polar orthorhombic (Pca21) HfO2 with In on 12.5% of the cation sites and Nb on 12.5% of the cation sites, stress-free, Hf24In4Nb4O64 SQS supercell, one configuration
functional: r2SCAN+rVV10
unit-cell volume per cation site: 33.10 Å³
mean anion polar displacement (fluorite reference): 0.283 angstrom

polar o-ZrO2 with 3.12% of the cations replaced by Sr and 1.56% of the O sites left vacant as compensation, film orientation (001), biaxial strain -2%, one Zr31SrO63 SQS, switching path: uniform, polar ↔ spacer layer swap
functional: r2SCAN+rVV10
transition-state cell volume normalised by the number of cation sites: 33.30 Å³
theoretical electronic band gap (at the transition state): 4.14 eV